Task: estimate the DFT (LDA) result for Na2InGaSe4 (space group I-42m).
Answer: second-order elastic constant C$_{44}$ 0.11 GPa

Task: estimate the DFT-PBEsol result for KNaLiP (space group R3m).
Answer: second-order elastic constant C$_{44}$ 6.78 GPa, VRH Poisson's ratio 0.230, longitudinal sound velocity v$_{l}$ (polycrystalline) 4.586 km s⁻¹, polycrystalline transverse sound velocity 2.716 km s⁻¹ and Debye temperature (elastic) 303.1 K

Task: estimate the GFN1-xTB (tight binding) result for Pb6CdTe7 (space group I4/mmm).
Answer: second-order elastic constant C$_{44}$ 10.78 GPa, VRH Poisson's ratio 0.315, longitudinal sound velocity v$_{l}$ (polycrystalline) 3.856 km s⁻¹, polycrystalline transverse sound velocity 2.005 km s⁻¹ and Debye temperature (elastic) 214.8 K

Task: estimate the PET-MAD-S 1.6 (machine-learned potential) result for V2AuCu (space group P4mm).
Answer: second-order elastic constant C$_{44}$ 82.84 GPa and VRH Poisson's ratio 0.335

Task: estimate the DFT-PBEsol result for trigonal In$_{2}$Al$_{2}$PBi$_{3}$ (space group P3m1).
Answer: second-order elastic constant C$_{44}$ 15.89 GPa, VRH Poisson's ratio 0.311, longitudinal sound velocity v$_{l}$ (polycrystalline) 3.360 km s⁻¹, polycrystalline transverse sound velocity 1.759 km s⁻¹ and Debye temperature (elastic) 185.3 K

Task: estimate the PET-OMAD-S+D3(BJ) (machine-learned potential) result for MgZn4Se5 (space group R3m).
Answer: second-order elastic constant C$_{44}$ 18.73 GPa, VRH Poisson's ratio 0.335, longitudinal sound velocity v$_{l}$ (polycrystalline) 4.320 km s⁻¹, polycrystalline transverse sound velocity 2.154 km s⁻¹ and Debye temperature (elastic) 255.4 K

Task: estimate the PET-MAD-S 1.6 (machine-learned potential) result for tetragonal Ca-Hf-Ga compound CaHfGa (space group P4/nmm).
Answer: second-order elastic constant C$_{44}$ 32.68 GPa, VRH Poisson's ratio 0.264, longitudinal sound velocity v$_{l}$ (polycrystalline) 3.854 km s⁻¹, polycrystalline transverse sound velocity 2.184 km s⁻¹ and Debye temperature (elastic) 247.4 K

Task: estimate the SevenNet-0 (machine-learned potential) result for Hf4ZnGaN2 (space group P-6m2).
Answer: second-order elastic constant C$_{44}$ 53.69 GPa, VRH Poisson's ratio 0.325, longitudinal sound velocity v$_{l}$ (polycrystalline) 4.275 km s⁻¹, polycrystalline transverse sound velocity 2.178 km s⁻¹ and Debye temperature (elastic) 290.2 K

Q: What does SevenNet-l3i5+D3(BJ) (machine-learned potential) give for CdGa2SnO6 (space group P-3m1)?
A: The second-order elastic constant C$_{44}$ is 43.22 GPa and the VRH Poisson's ratio is 0.313.

Q: What does SevenNet-0 (machine-learned potential) give for rhombohedral strontium nickel silicide SrNiSi$_{2}$ (space group R3m)?
A: The second-order elastic constant C$_{44}$ is 20.80 GPa, the VRH Poisson's ratio is 0.379, the longitudinal sound velocity v$_{l}$ (polycrystalline) is 4.654 km s⁻¹, the polycrystalline transverse sound velocity is 2.053 km s⁻¹ and the Debye temperature (elastic) is 257.0 K.

Task: estimate the SevenNet-l3i5+D3(BJ) (machine-learned potential) result for rhombohedral barium tin nitride BaSn$_{2}$N$_{2}$ (space group R-3m).
Answer: second-order elastic constant C$_{44}$ 6.22 GPa and VRH Poisson's ratio 0.385

Q: What does PET-MAD-S 1.6 (machine-learned potential) give for trigonal calcium indium tin hydride CaInSnH (space group P3m1)?
A: The second-order elastic constant C$_{44}$ is 21.38 GPa, the VRH Poisson's ratio is 0.300, the longitudinal sound velocity v$_{l}$ (polycrystalline) is 3.560 km s⁻¹, the polycrystalline transverse sound velocity is 1.903 km s⁻¹ and the Debye temperature (elastic) is 222.7 K.

Q: What does PET-OMat-S (machine-learned potential) give for trigonal beryllium cadmium zinc telluride BeCd$_{2}$Zn$_{3}$Te$_{6}$ (space group P3m1)?
A: The second-order elastic constant C$_{44}$ is 15.61 GPa, the VRH Poisson's ratio is 0.309, the longitudinal sound velocity v$_{l}$ (polycrystalline) is 3.414 km s⁻¹, the polycrystalline transverse sound velocity is 1.794 km s⁻¹ and the Debye temperature (elastic) is 191.0 K.

Task: estimate the HSE03 result for PdAlSn (space group F-43m).
Answer: second-order elastic constant C$_{44}$ 37.14 GPa, VRH Poisson's ratio 0.358, longitudinal sound velocity v$_{l}$ (polycrystalline) 4.553 km s⁻¹, polycrystalline transverse sound velocity 2.142 km s⁻¹ and Debye temperature (elastic) 266.6 K

Q: What does PET-MAD-S 1.6 (machine-learned potential) give for NbW3Ru2C3 (space group P3m1)?
A: The second-order elastic constant C$_{44}$ is 80.53 GPa, the VRH Poisson's ratio is 0.364, the longitudinal sound velocity v$_{l}$ (polycrystalline) is 5.365 km s⁻¹, the polycrystalline transverse sound velocity is 2.482 km s⁻¹ and the Debye temperature (elastic) is 358.8 K.

Task: estimate the AM05 result for tetragonal rubidium silver silicide RbAgSi$_{2}$ (space group P4/mmm).
Answer: second-order elastic constant C$_{44}$ -0.48 GPa

Task: estimate the PET-OMat-S (machine-learned potential) result for hexagonal scandium gold gallium silicide Sc$_{3}$AuGa$_{3}$Si$_{2}$ (space group P-62m).
Answer: second-order elastic constant C$_{44}$ 42.83 GPa, VRH Poisson's ratio 0.382, longitudinal sound velocity v$_{l}$ (polycrystalline) 4.401 km s⁻¹, polycrystalline transverse sound velocity 1.921 km s⁻¹ and Debye temperature (elastic) 247.4 K

Q: What does PET-OMat-S (machine-learned potential) give for tetragonal Ag$_{2}$CuSbS$_{4}$ (space group I-42m)?
A: The second-order elastic constant C$_{44}$ is 24.91 GPa, the VRH Poisson's ratio is 0.359, the longitudinal sound velocity v$_{l}$ (polycrystalline) is 4.064 km s⁻¹, the polycrystalline transverse sound velocity is 1.905 km s⁻¹ and the Debye temperature (elastic) is 224.9 K.

Task: estimate the GFN1-xTB (tight binding) result for Al4NAs2P (space group R3m).
Answer: second-order elastic constant C$_{44}$ 23.85 GPa, VRH Poisson's ratio 0.321, Vickers hardness predicted by an empirical model 4.403 GPa, longitudinal sound velocity v$_{l}$ (polycrystalline) 5.810 km s⁻¹, polycrystalline transverse sound velocity 2.984 km s⁻¹ and Debye temperature (elastic) 371.6 K

Task: estimate the DFT-PBEsol result for tetragonal CuGa$_{3}$Sb$_{2}$Te$_{2}$ (space group P-4m2).
Answer: second-order elastic constant C$_{44}$ 35.95 GPa, VRH Poisson's ratio 0.279, longitudinal sound velocity v$_{l}$ (polycrystalline) 3.942 km s⁻¹, polycrystalline transverse sound velocity 2.181 km s⁻¹ and Debye temperature (elastic) 239.1 K

Q: What does DFT-PBEsol give for cubic zinc nickel phosphide ZnNiP (space group F-43m)?
A: The second-order elastic constant C$_{44}$ is 46.74 GPa, the intraband plasma frequency ω$_{p}$ (isotropic average) is 5.986 eV, the orientation-averaged ρλ product is 8.370 10⁻¹⁶ Ω m², the VRH Poisson's ratio is 0.371, the longitudinal sound velocity v$_{l}$ (polycrystalline) is 5.454 km s⁻¹ and the polycrystalline transverse sound velocity is 2.469 km s⁻¹.

Task: estimate the PET-MAD-S 1.6 (machine-learned potential) result for trigonal In$_{4}$Al$_{2}$AsBi$_{5}$ (space group P3m1).
Answer: second-order elastic constant C$_{44}$ 18.78 GPa, VRH Poisson's ratio 0.281, longitudinal sound velocity v$_{l}$ (polycrystalline) 3.259 km s⁻¹, polycrystalline transverse sound velocity 1.798 km s⁻¹ and Debye temperature (elastic) 183.2 K

Task: estimate the DFT-PBEsol result for tetragonal W-Cu compound W$_{4}$Cu (space group I4/m).
Answer: second-order elastic constant C$_{44}$ 130.9 GPa, intraband plasma frequency ω$_{p}$ (isotropic average) 4.874 eV, ω$_{p}$ (basal plane) 4.483 eV, intraband plasma energy for polarisation parallel to the c axis 5.576 eV, orientation-averaged ρλ product 9.332 10⁻¹⁶ Ω m² and (ρλ)_ab 10.92 10⁻¹⁶ Ω m²

Task: estimate the DFT-PBEsol result for KNaCaSn (space group F-43m).
Answer: second-order elastic constant C$_{44}$ 18.54 GPa, VRH Poisson's ratio 0.208, longitudinal sound velocity v$_{l}$ (polycrystalline) 3.786 km s⁻¹, polycrystalline transverse sound velocity 2.299 km s⁻¹ and Debye temperature (elastic) 243.2 K

Task: estimate the PET-OMat-S (machine-learned potential) result for tetragonal Pt-Ag-In compound Pt$_{2}$AgIn (space group P4/mmm).
Answer: second-order elastic constant C$_{44}$ 62.67 GPa, VRH Poisson's ratio 0.337, longitudinal sound velocity v$_{l}$ (polycrystalline) 3.887 km s⁻¹, polycrystalline transverse sound velocity 1.927 km s⁻¹ and Debye temperature (elastic) 249.8 K

Task: estimate the PET-MAD-S 1.6 (machine-learned potential) result for hexagonal hafnium copper zinc nitride Hf$_{4}$CuZnN$_{2}$ (space group P-6m2).
Answer: second-order elastic constant C$_{44}$ 66.06 GPa, VRH Poisson's ratio 0.268, longitudinal sound velocity v$_{l}$ (polycrystalline) 4.507 km s⁻¹, polycrystalline transverse sound velocity 2.537 km s⁻¹ and Debye temperature (elastic) 340.3 K

Task: estimate the PET-OMat-S (machine-learned potential) result for CaPtWO6 (space group P312).
Answer: second-order elastic constant C$_{44}$ 40.49 GPa, VRH Poisson's ratio 0.307, longitudinal sound velocity v$_{l}$ (polycrystalline) 4.695 km s⁻¹, polycrystalline transverse sound velocity 2.478 km s⁻¹ and Debye temperature (elastic) 346.0 K

Q: What does SevenNet-0 (machine-learned potential) give for tetragonal LaMn$_{2}$AlGaC (space group P4mm)?
A: The second-order elastic constant C$_{44}$ is 57.56 GPa, the VRH Poisson's ratio is 0.327, the longitudinal sound velocity v$_{l}$ (polycrystalline) is 5.382 km s⁻¹, the polycrystalline transverse sound velocity is 2.728 km s⁻¹ and the Debye temperature (elastic) is 368.1 K.

Task: estimate the MACE-MPA-0 (machine-learned potential) result for tetragonal sodium cadmium aluminum sulfide NaCd$_{2}$AlS$_{4}$ (space group I-42m).
Answer: second-order elastic constant C$_{44}$ 25.91 GPa, VRH Poisson's ratio 0.344, longitudinal sound velocity v$_{l}$ (polycrystalline) 4.224 km s⁻¹, polycrystalline transverse sound velocity 2.059 km s⁻¹ and Debye temperature (elastic) 236.4 K

Q: What does DFT-PBEsol give for hexagonal rubidium cadmium mercury antimonide Rb$_{2}$CdHgSb$_{2}$ (space group P-6m2)?
A: The second-order elastic constant C$_{44}$ is 9.76 GPa, the VRH Poisson's ratio is 0.245, the longitudinal sound velocity v$_{l}$ (polycrystalline) is 2.770 km s⁻¹, the polycrystalline transverse sound velocity is 1.611 km s⁻¹ and the Debye temperature (elastic) is 160.6 K.

Task: estimate the PET-MAD-S 1.6+D3(BJ) (machine-learned potential) result for rhombohedral ordered Rb$_{0.8}$Na$_{0.2}$H (space group R-3m).
Answer: second-order elastic constant C$_{44}$ 14.79 GPa, VRH Poisson's ratio 0.248, longitudinal sound velocity v$_{l}$ (polycrystalline) 3.102 km s⁻¹, polycrystalline transverse sound velocity 1.795 km s⁻¹ and Debye temperature (elastic) 207.8 K

Q: What does MACE-MPA-0 (machine-learned potential) give for Sr2ScO3H (space group I4mm)?
A: The second-order elastic constant C$_{44}$ is 41.23 GPa, the VRH Poisson's ratio is 0.273, the longitudinal sound velocity v$_{l}$ (polycrystalline) is 6.398 km s⁻¹, the polycrystalline transverse sound velocity is 3.576 km s⁻¹ and the Debye temperature (elastic) is 477.4 K.